DFT results

NiSe (nickel selenide) [P6₃/m], (0001)-oriented surface, d_slab = 7.5 Å; r²SCAN+rVV10; average DOS within approximately ±0.2 eV of the Fermi level: 0.756 states/eV per atom
MgIr₂Sn₂ [P3̄m1], (112̄0)-oriented surface, d_slab = 8.9 Å; TM; average DOS within approximately ±0.2 eV of the Fermi level: 0.548 states/eV per atom
TiRh₅ [Cmmm]; HSE06; average DOS within approximately ±0.2 eV of the Fermi level: 0.712 states/eV per atom
NiSn₂ [Pnma], (010)-oriented surface, d_slab = 8.0 Å; OFR2; average DOS within approximately ±0.2 eV of the Fermi level: 0.586 states/eV per atom
ScZr2Au6 [C2/m]; r2SCAN; average DOS within approximately ±0.2 eV of the Fermi level: 0.376 states/eV per atom
YRh₂GaSi [P4/nmm], (100)-oriented surface, d_slab = 4.1 Å; BEEF-vdW; average DOS within approximately ±0.2 eV of the Fermi level: 0.476 states/eV per atom
Mg₄Ir₂GeSi [P6̄m2], (112̄0)-oriented surface, d_slab = 10.5 Å; HSE06; average DOS within approximately ±0.2 eV of the Fermi level: 0.364 states/eV per atom
Y₂ScGa₆ [P6/mmm]; LDA; average DOS within approximately ±0.2 eV of the Fermi level: 0.475 states/eV per atom
Y₃Ru₂Ge₄ [C2/m], (010)-oriented surface, d_slab = 4.3 Å; N12; average DOS within approximately ±0.2 eV of the Fermi level: 0.925 states/eV per atom
Co₂PdNi [I4̄m2], (100)-oriented surface, d_slab = 3.6 Å; r2SCAN; average DOS within approximately ±0.2 eV of the Fermi level: 1.065 states/eV per atom; maximum atom-resolved spin moment: 2.150 μ_B
Ni₂Si (dinickel silicide), (100)-oriented slab, thickness ~8 Å, Pt replacing the outermost Ni atoms; HISS; average DOS within approximately ±0.2 eV of the Fermi level: 0.202 states/eV per atom
Ta3WSe8 [Cm], sheet, 2 layers; HISS; average DOS within approximately ±0.2 eV of the Fermi level: 0.309 states/eV per atom
A-type terbium(III) oxide, (0001)-oriented surface, d_slab = 17.3 Å; PBEsol; average DOS within approximately ±0.2 eV of the Fermi level: 2.641 states/eV per atom; spin polarization around the Fermi energy: -100 %; maximum atom-resolved spin moment: 5.820 μ_B
Hf₂CuGe [P2₁/m], (010)-oriented surface, d_slab = 5.6 Å; HSE06; average DOS within approximately ±0.2 eV of the Fermi level: 0.613 states/eV per atom
La₈PdSn₂ [C2/m], (001)-oriented surface, d_slab = 6.4 Å; r2SCAN; average DOS within approximately ±0.2 eV of the Fermi level: 1.052 states/eV per atom
HfCu2 [P6/mmm], (10-11) surface, 15.6 Å film; r2SCAN; average DOS within approximately ±0.2 eV of the Fermi level: 0.582 states/eV per atom
B2 PtAl [Pm-3m]; vdW-DF-cx; average DOS within approximately ±0.2 eV of the Fermi level: 0.338 states/eV per atom; average vF: 9.224 10⁵ m/s
Sc₄AgCu [P4/mmm], (110)-oriented surface, d_slab = 9.1 Å; r²SCAN+D3(BJ); average DOS within approximately ±0.2 eV of the Fermi level: 1.052 states/eV per atom; spin polarization around the Fermi energy: -4.38 %; maximum atom-resolved spin moment: 0.334 μ_B
Ag₄In₅ [C2/m], (100)-oriented surface, d_slab = 10.0 Å; HISS (remark: doubtful); average DOS within approximately ±0.2 eV of the Fermi level: 0.238 states/eV per atom
Sc₄Pd₂Al [R3̄m], (0001)-oriented surface, d_slab = 7.3 Å; r²SCAN+rVV10; average DOS within approximately ±0.2 eV of the Fermi level: 0.767 states/eV per atom
Zr₃GaN [Cmcm], (110)-oriented surface, d_slab = 12.9 Å; PBEsol; average DOS within approximately ±0.2 eV of the Fermi level: 0.775 states/eV per atom
NbMo₂Pt [Ama2], (110)-oriented surface, d_slab = 6.1 Å; HSE06; average DOS within approximately ±0.2 eV of the Fermi level: 0.607 states/eV per atom
GeP (germanium phosphide) [R3̄m]; r2SCAN; average DOS within approximately ±0.2 eV of the Fermi level: 0.032 states/eV per atom
Sc₂W₂C₃ [C2/m]; r2SCAN; average DOS within approximately ±0.2 eV of the Fermi level: 0.305 states/eV per atom